With r2SCAN+SOC, we obtain for a substitutional Pb impurity at the In site (Pb_In) (site 2 of 3) in In3Al2N3P2 in Cm, No. 8 (1 in 9) (remark: doubtful: it includes the strain energy of another functional's geometry) a substitutional energy of 2.19 eV.
Calculations on BaCuO2 in P3_121, No. 152 with DFT (PBEsol) yield an electronic DOS in a window of about ±0.4 eV centered on the Fermi energy of 0.593 states/eV per atom, a modulus of rigidity (Hill average) of 30.08 GPa, an E_Hill of 80.63 GPa, an elastic stiffness constant C11 of 119.5 GPa, an elastic stiffness constant C12 of 63.12 GPa and an elastic stiffness constant C13 of 67.50 GPa.
Calculations on a (100)-oriented surface of CaScTaIr2 in I-4m2, No. 119 (4.3 Å film) with r2SCAN meta-GGA yield a nearest-neighbor distance averaged over all atoms of 2.547 Å, a film thickness (nucleus to nucleus) of 2.802 Å and a shortest interatomic distance of 2.372 Å.
Calculations on neutral Se on the Te site (Se_Te) in TiPtSe3Te in P3m1, No. 156 (24-atom cell, from the pure elements) with MS-B86bl (remark: doubtful: it includes the strain energy of another functional's geometry) yield an E_f of -0.16 eV.
Calculations on CaMg5P4 in P-3m1, No. 164 with DFT (PBEsol) yield a lowest zone-center optical phonon frequency (negative if imaginary) of 90.31 cm⁻¹.
Calculations on a (111)-oriented surface of Mn in Pm-3n, No. 223 (6.6 Å film) with SCAN+rVV10 (remark: doubtful: it includes the strain energy of another functional's geometry) yield a surface energy of 1.10 J m-2.
Calculations on AuAg4In in C2/m, No. 12 with PET-OMat-S (machine-learned potential) yield a lowest zone-center optical phonon frequency (negative if imaginary) of 59.52 cm⁻¹.
Calculations on a (100)-oriented surface of inverse trirutile WV2O6 (9.3 Å film) with HSE06 hybrid DFT (remark: doubtful: the run may have ended in a false, metastable or unconverged electronic or spin state) yield an E_vac − E_CBM of 5.82 eV.
Calculations on the (001) surface of Mn2Pd3 in I4/mmm (15.5 Å film) with TM (remark: not the ground state; doubtful: it includes the strain energy of another functional's geometry) yield a surface energy of 1.79 J m-2.
Calculations on AgInP2Se6 in P-31c, No. 163 with mBEEF yield a directionally averaged hole effective mass (harmonic mean) of 0.968 m₀.
With HSE06 hybrid DFT, we obtain for a film with its surfaces parallel to the (110) planes of ScZrPtPd (about 9 Å thick, with Ni for the outermost Pd) an electronic DOS in a window of about ±0.2 eV centered on the Fermi energy of 0.581 states/eV per atom.
Calculations on the (100) surface of TiTa2NbC4 in I-4m2 (8.8 Å film) with r2SCAN+SOC yield an electronic DOS in a window of about ±0.2 eV centered on the Fermi energy of 0.270 states/eV per atom.